free-standing (100) slab of tetragonal (P42/nmc) ZrO2 with 5 cation layers, indexed on a 3.6 × 3.6 × 5.2 Å cell, bare
functional: HSE06 on r²SCAN+rVV10 geometries
remark: not checked against measurements; it may have no barrier to the lower form; only metastable
surface formation energy (mean of both faces): 1.52 J/m2
E_rel (reference: bulk monoclinic P21/c): 807.3 meV per cation
absolute vacuum-level difference between the two surfaces: 0.00 eV

freestanding (101)-oriented nonpolar Pbcn Hf0.5Zr0.5O2 thin film with a thickness of 8 cation layers, indexed on a 4.9 × 5.7 × 5.2 Å cell, Hf and Zr in alternate planes, with 3 H2O taken up on each face per 41 Å² cell
functional: LDA on r²SCAN+rVV10 geometries
remark: the same calculation in r2SCAN+rVV10 missed its lab check
surface formation energy (mean of both faces, relative to the crystal and free H2O at 0 K): -0.38 J/m2

free-standing α-PbO2-type (Pbcn) GeO2(001) slab with 4 cation layers, indexed on a 4.3 × 5.3 × 4.8 Å cell, bare
functional: LDA on r²SCAN+rVV10 geometries
remark: not checked against measurements
surface formation energy (mean of both faces): 1.56 J/m2
total energy referenced to the bulk rutile structure (space group P42/mnm): 650.5 meV per cation

free-standing SnO2(110) thin film (rutile, P42/mnm, 4 cation layers), 2×1 cell, with 4 HF taken up on each face per 43 Å² cell
functional: one-shot HSE06 on r²SCAN+rVV10 orbitals and geometries
remark: not checked against measurements
surface formation energy (mean of both faces, relative to the crystal and free HF at 0 K): -0.61 J/m2
energy relative to bulk rutile (P42/mnm) and isolated HF at 0 K: -204.6 meV per cation
integral adsorption energy per HF, starting from the uncovered film (negative for exothermic uptake): -1.224 eV

a free-standing (100) film of 8 cation layers cut from rock salt (Fm-3m) AlN, 2×2 cell, with 3 H2O taken up on each face per 32 Å² cell
functional: LDA on r²SCAN+rVV10 geometries
remark: the same calculation in r2SCAN+rVV10 missed its lab check; it may have no barrier to the lower form; only metastable
surface formation energy (mean of both faces, relative to the crystal and free H2O at 0 K): -1.47 J/m2
integral adsorption energy per H2O, starting from the uncovered film (negative for exothermic uptake): -2.144 eV

a free-standing (001) film of 6 cation layers cut from tetragonal (P42/nmc) HfO2, indexed on a 3.6 × 3.6 × 5.2 Å cell, with 4 H2O taken up on each face per 25 Å² cell
functional: r²SCAN+rVV10
remark: this method missed its lab check; it may have no barrier to the lower form; only metastable
surface formation energy (mean of both faces, relative to the crystal and free H2O at 0 K): -0.90 J/m2

a free-standing (0001) film of 4 cation layers cut from hexagonal (P-3m1) La2O3, indexed on a 3.9 × 3.9 × 6.1 Å cell, 2×2 cell, with 2 × (O added as a peroxide) on each face per 53 Å² cell
functional: r²SCAN on r²SCAN+rVV10 geometries
remark: not checked against measurements
surface formation energy (mean of both faces, relative to the crystal and free O2 at 0 K): 0.80 J/m2
ΔE relative to bulk P-3m1 hexagonal phase and free O2 (0 K): 334.3 meV per cation
surface peroxide formation energy E_f per extra O atom (bare slab reference, O2 reservoir, negative if favorable): 0.018 eV
absolute vacuum-level difference between the two surfaces: 0.00 eV

TiN (Fm-3m), (243) surface plane, unreconstructed, vicinal to N-ended (111), lowest-energy edge termination in PBEsol at midway chemical potentials, whose least coordinated atom is N with 3 neighbours, with 1 fewer N atom per period than the crystal and its terraces would have
functional: r²SCAN+rVV10 on rescaled PBEsol geometries
remark: not checked against measurements
surface formation energy (chemical potentials midway between the pure elements' limits): 3.05 J/m2

free-standing TiO2(001) thin film (rutile, P42/mnm, 10 cation layers), 2×2 cell, with 8 HF taken up on each face per 84 Å² cell
functional: PBEsol on r²SCAN+rVV10 geometries
remark: not checked against measurements
surface formation energy (mean of both faces, relative to the crystal and free HF at 0 K): -1.02 J/m2
integral adsorption energy per HF, starting from the uncovered film (negative for exothermic uptake): -1.527 eV

Ni (Fm-3m), (221) surface plane, unreconstructed, vicinal to (111)
functional: PBEsol
remark: not checked against measurements
surface formation energy: 2.59 J/m2
experimental value: Ni (fcc, Fm-3m): mean surface energy 2.27 J/m² (value for 0 K)

substrate-free film of 8 cation planes cut parallel to (100) from a halite-type ZnO crystal (Fm-3m), 2×2 cell, with 4 H2O taken up on each face per 36 Å² cell
functional: r²SCAN on r²SCAN+rVV10 geometries
remark: the same calculation in r2SCAN+rVV10 missed its lab check
surface formation energy (mean of both faces, relative to the crystal and free H2O at 0 K): -0.56 J/m2
integral adsorption energy per H2O, starting from the uncovered film (negative for exothermic uptake): -0.783 eV